DFT results

compound	case	theory	remark	result
B at the Σ9 symmetric tilt grain boundary with [1$\bar{1}$0] tilt axis and (221) habit plane in fcc Ir	one solute atom per 0.89 nm²	GGA-PBEsol	the same calculation in r2SCAN missed its lab check	E$_{seg}$,min (from a bulk Ir interstitial site, negative if bound) -1.90 eV
hydrogen at the coincidence-lattice interface of iridium (111) with the nitrogen-terminated (0001) face of WC-type TaN	most stable interstitial site, one solute atom per 1.02 nm², matched at 16:13 surface cells, rotated by 13.9°, TaN strained by 2.7% and 2.7%	r²SCAN	not checked against measurements; an idealized interface, with no sites tried inside the TaN	segregation energy relative to an interstitial site in bulk Ir (negative = favorable segregation) -1.24 eV
B segregant at the N-terminated Ir(111)/TiN(111) coincidence interface	most stable interstitial site, one solute atom per 1.02 nm², matched at 16:13 surface cells, rotated by 13.9°, TiN strained by 0.8% and 0.8%	r²SCAN	not checked against measurements; an idealized interface, with no sites tried inside the TiN	segregation energy relative to an interstitial site in bulk Ir (negative = favorable segregation) -1.34 eV